Calculated properties

Crystal	Symmetry	System	Theory	Remark	Result
Cu2CrO4	Fd-3m	-	DFT-HSE06	-	max. abs. magnetic moment per Cr atom (within atomic spheres) 1.64 μB; max. abs. magnetic moment per Cu atom (within atomic spheres) 0.77 μB
GdPd2Si2	I4/mmm	-	DFT-r2SCAN	-	spectral width of the hyperbolic regime 0.00 eV
CuHgNiF6	P42nm	-	r2SCAN+U	-	modulus of the mercury nuclear quadrupole coupling e²Qq/h 144 MHz; highest NQR transition frequency for Hg 80.8 MHz
Ti2Ni2Ir2ZnAl	P-4m2	-	DFT-r2SCAN	-	modulus of the iridium nuclear quadrupole coupling e²Qq/h 29.4 MHz; highest NQR transition frequency for Ir 14.7 MHz; electric field gradient (EFG) Vzz at zinc nuclei 0.17 ×10²¹ V/m²
rhombohedral LaAlO3(11-20)/Bi4Si3O12(110) heterostructure	-	-	r2SCAN+rVV10 with HSE06 band edges	this method missed its lab check	valence band lineup (LaAlO3 measured from Bi4Si3O12) 0.27 eV; conduction band lineup (LaAlO3 measured from Bi4Si3O12) 0.87 eV
KCuVBr5	C2/c	-	r2SCAN+SOC	-	mL(Cu) with the spin axis along [1 0 0.48] 0.018 μB; mL(V) with the spin axis along [1 0 0.48] -0.029 μB
CrMnPd4Ga2	P4/mmm	-	r2SCAN+SOC	-	magnetic anisotropy energy density 0.32 MJ/m³; MAE 0.12 meV per magnetic atom
L-SbOF	Pnma	S on F's site, in the growth that favours it most	r2SCAN+rVV10 with HSE06 band edges	further charges may be stable	formation energy ΔEf with the Fermi level at the center of the bandgap 0.62 eV
EuFe2Br8	C2/m	-	r2SCAN+U+rVV10 shifted to the HSE06 gap	-	α_direct at λ = 589 nm 6.8 per μm
GaNb3(PO4)6	R3	evaluated at temperature T = 300 K	DFT-r2SCAN	-	median group speed of heat-conducting phonon modes 2.3 km s⁻¹
RbLiHg2F8	P-1	-	DFT-r2SCAN	-	electric field gradient asymmetry η at the lithium nucleus 0.84
V4Mn5Ga	P4/mmm	-	r2SCAN+SOC	-	magnetic anisotropy energy density -0.15 MJ/m³; MAE -0.014 meV per magnetic atom